First-principles data

crystal  symmetry  method  result
Br2Ge2ILa3  C2/m  r²SCAN+rVV10  signed spin polarisation of the current (majority +, minority −) 0.0 %; r.m.s. velocity on the Fermi surface 3.55 10⁵ m/s; minimum directional plasma frequency 0.51 eV; resistivity–mean free path product 60.3 10⁻¹⁶ Ω m²; ρλ along the best axis 22.5 10⁻¹⁶ Ω m²; resistivity times electron mean free path along the axis where the product is largest 605.3 10⁻¹⁶ Ω m²
Al2CTh3  P4132  r2SCAN meta-GGA  signed spin polarisation of the current (majority +, minority −) 0.0 %; minimum directional plasma frequency 1.61 eV; maximum plasma frequency over all directions 1.61 eV; resistivity–mean free path product 35.7 10⁻¹⁶ Ω m²; ρλ along the best axis 35.7 10⁻¹⁶ Ω m²; resistivity times electron mean free path along the axis where the product is largest 35.7 10⁻¹⁶ Ω m²
Zr2NbSb  I-42m  r2SCAN meta-GGA  signed spin polarisation of the current (majority +, minority −) 0.0 %; minimum directional plasma frequency 1.97 eV; maximum plasma frequency over all directions 2.13 eV; resistivity–mean free path product 24.8 10⁻¹⁶ Ω m²; ρλ along the best axis 20.8 10⁻¹⁶ Ω m²; resistivity times electron mean free path along the axis where the product is largest 27.4 10⁻¹⁶ Ω m²
Bi13I6Ni4  Immm  r²SCAN+rVV10  signed spin polarisation of the current (majority +, minority −) 0.0 %; r.m.s. velocity on the Fermi surface 5.31 10⁵ m/s; minimum directional plasma frequency 0.49 eV; resistivity–mean free path product 47.9 10⁻¹⁶ Ω m²; ρλ along the best axis 17.6 10⁻¹⁶ Ω m²; resistivity times electron mean free path along the axis where the product is largest 606.9 10⁻¹⁶ Ω m²